Relaxed structures from a DFT study of these cases:
- the reaction Hf* + F* + HCOOH(g) → Hf(HCOO)* + HF(g) at a top Hf atom (originally bonded to 6 F) on amorphous HfOF2
- the reaction Hf(HCOO)* + 3 F* → Hf vacancy + HfF3(HCOO)(g) at a top Hf atom (originally bonded to 6 F) on amorphous HfOF2
- the reaction Hf* + 4 F* → Hf vacancy + HfF4(g) at a top Hf atom (originally bonded to 6 F) on amorphous HfOF2
- the reaction Hf* + 4 F* + HCOOH(g) → Hf vacancy + HfF3(HCOO)(g) + HF(g) at a top Hf atom (originally bonded to 6 F) on amorphous HfOF2
- a top Hf atom (originally bonded to 6 F) carrying 1 HCOO (the surface has 1 F fewer) on amorphous HfOF2

They can include metastable forms and reference structures, such as a clean host or a free molecule. Learned potentials proposed many of the starting structures, and made any amorphous part.

A slab (CF51HHf26O28), relaxed in r2SCAN+rVV10 with the first 36 atoms held:
107
Lattice="11.8 0 0 0 11.8 0 0 0 32.5" pbc="T T F"
F 8.302 3.018 6
F 3.425 2.494 6.614
F 1.346 1.052 7.099
F 0.21 4.776 7.08
F 6.943 0.965 7.198
F 10.165 1.207 7.404
F 5.303 10.45 7.397
O 11.278 10.572 7.471
O 2.032 9.123 7.688
Hf 8.49 2.426 7.787
F 11.496 7.227 7.981
Hf 2.991 1.745 8.289
F 5.58 5.36 8.307
F 3.144 11.524 8.331
F 10.253 3.521 8.374
Hf 11.736 0.439 8.486
Hf 0.27 9.194 8.462
Hf 3.799 9.376 8.499
O 4.122 7.472 8.623
O 7.626 3.801 8.783
Hf 11.379 5.32 8.775
F 4.939 1.356 8.904
F 7.758 10.149 8.856
Hf 6.371 11.631 8.862
F 3.465 3.66 9.016
F 1.748 5.72 8.99
F 9.46 5.774 9.131
O 8.056 1.02 9.328
O 1.35 1.747 9.431
Hf 3.831 5.732 9.371
F 10.28 8.85 9.618
Hf 7.201 5.455 9.745
O 7.505 7.398 9.68
O 0.691 10.729 9.743
O 5.174 10.18 9.813
O 10.751 1.074 10.111
F 0.136 4.145 10.289
F 2.739 9.286 10.301
Hf 8.422 8.895 10.484
F 11.463 6.664 10.614
O 5.387 5.454 10.713
F 6.261 0.175 10.896
F 9.166 10.896 10.974
Hf 8.939 1.128 11.11
F 3.42 11.643 11.149
Hf 0.348 2.282 11.201
F 3.121 6.302 11.183
F 9.805 2.923 11.311
F 7.263 2.486 11.508
F 8.001 5.124 11.571
F 4.792 8.156 11.636
Hf 1.563 10.553 11.639
O 2.184 2.946 11.724
O 7.016 9.565 11.759
Hf 5.029 10.342 11.865
O 0.441 9.027 12.127
O 0.807 0.537 12.24
F 4.777 2.488 12.153
O 9.193 8.153 12.189
Hf 4.882 6.239 12.534
Hf 11.138 7.389 12.52
F 7.815 0.595 12.815
F 10.192 0.795 12.86
O 3.157 10.011 12.934
O 11.652 2.995 13.059
O 6.716 6.84 13.127
F 5.328 0.239 13.166
F 6.155 4.371 13.162
O 10.029 5.661 13.168
Hf 6.434 2.037 13.322
Hf 3.132 3.014 13.336
O 0.715 6.073 13.326
O 3.6 4.936 13.412
Hf 7.429 8.694 13.547
Hf 8.068 5.354 13.837
O 5.563 9.485 13.761
F 8.067 3.137 13.891
F 8.723 10.279 14.014
Hf 11.757 1.145 14.145
O 3.958 7.279 14.054
F 2.047 1.555 14.342
Hf 11.359 4.581 14.284
F 11.058 8.253 14.479
F 4.859 2.431 14.58
F 1.749 4.016 14.617
Hf 3.71 9.161 14.642
Hf 2.327 6.152 14.694
F 8.512 7.304 14.698
O 0.332 11.12 14.69
F 7.153 0.84 15.116
O 1.873 8.134 15.052
F 9.587 4.585 15.283
F 9.952 0.849 15.37
F 11.57 2.71 15.492
F 7.065 5.227 15.457
Hf 0.474 9.456 15.661
F 0.423 5.7 15.784
O 7.183 9.591 15.835
F 2.533 10.351 15.838
Hf 8.573 11.293 15.802
F 10.134 10.099 16.221
F 3.1 5.69 16.37
O 5.055 9.121 16.385
C 6.209 9.457 16.678
F 0.515 9.373 17.549
F 8.074 11.541 17.605
H 6.452 9.674 17.724

A slab (CF51HHf26O28), relaxed in r2SCAN+rVV10 with the first 36 atoms held:
107
Lattice="11.8 0 0 0 11.8 0 0 0 32.5" pbc="T T F"
F 8.302 3.018 6
F 3.425 2.494 6.614
F 1.346 1.052 7.099
F 0.21 4.776 7.08
F 6.943 0.965 7.198
F 10.165 1.207 7.404
F 5.303 10.45 7.397
O 11.278 10.572 7.471
O 2.032 9.123 7.688
Hf 8.49 2.426 7.787
F 11.496 7.227 7.981
Hf 2.991 1.745 8.289
F 5.58 5.36 8.307
F 3.144 11.524 8.331
F 10.253 3.521 8.374
Hf 11.736 0.439 8.486
Hf 0.27 9.194 8.462
Hf 3.799 9.376 8.499
O 4.122 7.472 8.623
O 7.626 3.801 8.783
Hf 11.379 5.32 8.775
F 4.939 1.356 8.904
F 7.758 10.149 8.856
Hf 6.371 11.631 8.862
F 3.465 3.66 9.016
F 1.748 5.72 8.99
F 9.46 5.774 9.131
O 8.056 1.02 9.328
O 1.35 1.747 9.431
Hf 3.831 5.732 9.371
F 10.28 8.85 9.618
Hf 7.201 5.455 9.745
O 7.505 7.398 9.68
O 0.691 10.729 9.743
O 5.174 10.18 9.813
O 10.751 1.074 10.111
F 0.133 4.145 10.288
F 2.74 9.284 10.303
Hf 8.427 8.902 10.449
F 11.461 6.671 10.619
O 5.383 5.459 10.717
F 6.278 0.163 10.899
F 9.152 10.896 10.97
Hf 8.924 1.134 11.117
F 3.436 11.635 11.148
Hf 0.342 2.277 11.204
F 3.114 6.307 11.182
F 9.789 2.929 11.297
F 7.242 2.468 11.511
F 8.004 5.102 11.563
Hf 1.577 10.56 11.641
O 2.172 2.956 11.733
F 4.785 8.164 11.655
O 7.006 9.552 11.714
Hf 5.041 10.34 11.877
O 0.455 9.032 12.139
O 0.824 0.538 12.241
F 4.754 2.458 12.174
O 9.195 8.174 12.176
Hf 4.857 6.241 12.539
Hf 11.151 7.395 12.527
F 7.83 0.605 12.845
F 10.215 0.779 12.797
O 3.186 10.025 12.95
O 11.629 3.004 13.057
O 6.713 6.787 13.094
F 5.352 0.219 13.174
F 6.15 4.316 13.173
O 10.023 5.683 13.18
Hf 6.431 2.045 13.349
Hf 3.115 3.013 13.349
O 0.713 6.086 13.332
O 3.592 4.939 13.428
Hf 7.452 8.647 13.454
Hf 8.063 5.325 13.836
O 5.621 9.444 13.819
F 8.106 3.145 13.856
Hf 11.718 1.149 14.146
O 3.957 7.291 14.07
F 8.498 10.232 14.233
Hf 11.353 4.586 14.291
F 2.013 1.567 14.352
F 11.034 8.274 14.485
F 4.829 2.422 14.59
F 1.732 4.03 14.627
Hf 2.323 6.169 14.712
F 8.466 7.315 14.707
Hf 3.72 9.18 14.673
O 0.279 11.127 14.688
F 7.118 0.97 15.145
O 1.869 8.15 15.065
F 9.877 0.874 15.26
F 9.582 4.593 15.29
F 11.546 2.715 15.495
F 7.053 5.209 15.45
Hf 0.454 9.473 15.663
F 0.412 5.716 15.789
F 2.475 10.385 15.807
Hf 8.488 11.416 15.973
F 10.053 10.195 16.28
F 3.096 5.708 16.388
O 6.954 10.049 16.365
O 4.888 9.228 16.489
C 6.021 9.434 16.965
F 0.467 9.381 17.55
F 8.377 0.278 17.727
H 6.234 9.047 17.968

A slab (CF51HHf26O28), relaxed in r2SCAN+rVV10 with the first 36 atoms held:
107
Lattice="11.8 0 0 0 11.8 0 0 0 32.5" pbc="T T F"
F 8.302 3.018 6
F 3.425 2.494 6.614
F 1.346 1.052 7.099
F 0.21 4.776 7.08
F 6.943 0.965 7.198
F 10.165 1.207 7.404
F 5.303 10.45 7.397
O 11.278 10.572 7.471
O 2.032 9.123 7.688
Hf 8.49 2.426 7.787
F 11.496 7.227 7.981
Hf 2.991 1.745 8.289
F 5.58 5.36 8.307
F 3.144 11.524 8.331
F 10.253 3.521 8.374
Hf 11.736 0.439 8.486
Hf 0.27 9.194 8.462
Hf 3.799 9.376 8.499
O 4.122 7.472 8.623
O 7.626 3.801 8.783
Hf 11.379 5.32 8.775
F 4.939 1.356 8.904
F 7.758 10.149 8.856
Hf 6.371 11.631 8.862
F 3.465 3.66 9.016
F 1.748 5.72 8.99
F 9.46 5.774 9.131
O 8.056 1.02 9.328
O 1.35 1.747 9.431
Hf 3.831 5.732 9.371
F 10.28 8.85 9.618
Hf 7.201 5.455 9.745
O 7.505 7.398 9.68
O 0.691 10.729 9.743
O 5.174 10.18 9.813
O 10.751 1.074 10.111
F 0.149 4.149 10.286
F 2.739 9.29 10.294
Hf 8.423 8.899 10.502
F 11.509 6.672 10.57
O 5.399 5.457 10.747
F 6.29 0.154 10.898
F 9.141 10.896 10.959
Hf 8.927 1.148 11.104
F 3.443 11.649 11.142
Hf 0.356 2.275 11.198
F 3.113 6.33 11.172
F 9.799 2.949 11.269
F 7.239 2.504 11.518
F 8.027 5.037 11.545
F 4.766 8.192 11.638
Hf 1.605 10.583 11.641
O 2.197 2.947 11.741
O 7.024 9.511 11.792
Hf 5.088 10.352 11.899
O 0.5 9.008 12.097
O 0.822 0.547 12.214
F 4.82 2.564 12.212
O 9.22 8.093 12.196
Hf 4.843 6.335 12.539
Hf 11.211 7.406 12.472
F 7.825 0.626 12.796
F 10.209 0.811 12.773
O 3.212 10.054 12.946
O 10.103 5.557 12.989
O 11.652 2.99 13.057
O 6.74 6.744 13.105
F 5.386 0.247 13.175
O 0.731 6.065 13.329
Hf 6.488 2.062 13.392
Hf 3.14 3.02 13.357
O 3.636 4.96 13.423
F 6.285 4.272 13.535
Hf 8.244 5.295 13.594
Hf 7.498 8.649 13.611
F 8.298 3.154 13.733
O 5.625 9.421 13.834
F 8.647 10.381 13.85
Hf 11.682 1.117 14.141
O 3.96 7.318 14.097
F 1.983 1.589 14.345
Hf 11.39 4.558 14.273
F 11.041 8.173 14.423
O 0.314 11.074 14.515
F 4.82 2.364 14.607
F 1.744 4.038 14.626
Hf 2.331 6.188 14.721
F 8.506 6.999 14.691
Hf 3.692 9.225 14.696
F 7.296 1.133 15.094
O 1.854 8.15 15.069
F 9.509 4.679 15.208
F 9.888 0.705 15.253
F 11.461 2.728 15.478
F 7.732 9.159 15.649
Hf 0.391 9.485 15.612
F 0.405 5.693 15.787
F 2.399 10.429 15.754
Hf 8.389 11.19 15.812
F 10.124 10.034 16.025
O 6.301 11.031 16.336
F 3.125 5.689 16.378
O 4.747 9.455 16.514
C 5.716 10.116 16.967
F 0.485 9.479 17.501
F 8.668 11.57 17.634
H 6.05 9.865 17.983

A slab (CF51HHf26O28), relaxed in r2SCAN+rVV10 with the first 36 atoms held:
107
Lattice="11.8 0 0 0 11.8 0 0 0 32.5" pbc="T T F"
F 8.302 3.018 6
F 3.425 2.494 6.614
F 1.346 1.052 7.099
F 0.21 4.776 7.08
F 6.943 0.965 7.198
F 10.165 1.207 7.404
F 5.303 10.45 7.397
O 11.278 10.572 7.471
O 2.032 9.123 7.688
Hf 8.49 2.426 7.787
F 11.496 7.227 7.981
Hf 2.991 1.745 8.289
F 5.58 5.36 8.307
F 3.144 11.524 8.331
F 10.253 3.521 8.374
Hf 11.736 0.439 8.486
Hf 0.27 9.194 8.462
Hf 3.799 9.376 8.499
O 4.122 7.472 8.623
O 7.626 3.801 8.783
Hf 11.379 5.32 8.775
F 4.939 1.356 8.904
F 7.758 10.149 8.856
Hf 6.371 11.631 8.862
F 3.465 3.66 9.016
F 1.748 5.72 8.99
F 9.46 5.774 9.131
O 8.056 1.02 9.328
O 1.35 1.747 9.431
Hf 3.831 5.732 9.371
F 10.28 8.85 9.618
Hf 7.201 5.455 9.745
O 7.505 7.398 9.68
O 0.691 10.729 9.743
O 5.174 10.18 9.813
O 10.751 1.074 10.111
F 0.12 4.14 10.296
F 2.727 9.27 10.294
Hf 8.407 8.901 10.498
F 11.494 6.674 10.58
O 5.381 5.475 10.728
F 6.305 0.158 10.905
F 9.147 10.893 10.983
Hf 8.936 1.127 11.125
F 3.434 11.658 11.085
Hf 0.35 2.276 11.209
F 3.102 6.32 11.172
F 9.822 2.913 11.342
F 7.25 2.47 11.485
F 8.011 5.104 11.557
Hf 1.574 10.558 11.614
O 2.173 2.993 11.731
F 4.746 8.197 11.663
O 7.009 9.54 11.789
Hf 5.067 10.398 11.868
F 4.755 2.51 12.155
O 9.199 8.156 12.193
O 0.438 9.042 12.152
O 0.861 0.533 12.261
Hf 4.845 6.298 12.531
Hf 11.134 7.377 12.472
F 10.28 0.742 12.791
F 7.858 0.645 12.87
O 3.151 10.131 12.916
O 11.687 2.967 13.087
O 10.092 5.595 13.09
O 6.696 6.783 13.118
F 5.364 0.288 13.155
F 6.186 4.282 13.164
Hf 6.442 2.098 13.335
Hf 3.136 3.079 13.339
O 0.741 6.143 13.341
O 3.595 5.008 13.453
Hf 7.413 8.626 13.599
F 8.168 3.128 13.821
Hf 8.108 5.308 13.792
O 5.556 9.529 13.766
O 3.945 7.336 14.094
Hf 0.009 1.123 14.154
Hf 11.399 4.587 14.278
F 8.414 10.28 14.329
F 2.081 1.616 14.351
F 10.926 8.221 14.436
F 4.838 2.465 14.576
F 8.623 7.183 14.591
Hf 3.706 9.248 14.576
F 1.754 4.101 14.653
Hf 2.305 6.272 14.734
O 0.575 11.129 14.856
O 1.841 8.351 15.112
F 10.013 0.775 15.202
F 7.14 1.028 15.184
F 9.641 4.59 15.264
F 7.119 5.129 15.413
F 11.606 2.685 15.494
O 6.702 8.374 15.705
Hf 0.211 9.431 15.657
F 0.39 5.803 15.776
Hf 8.492 11.548 16.042
F 4.014 10.132 16.254
F 10.05 10.178 16.264
F 3.039 5.832 16.429
C 6.646 9.07 16.726
O 7.185 10.223 16.846
F 0.571 9.41 17.507
H 6.103 8.696 17.598
F 8.747 0.616 17.683
